tetragonal LaSbOTe2 (P4/nmm) / r2SCAN+rVV10 / ΔHf: -1.69 eV atom⁻¹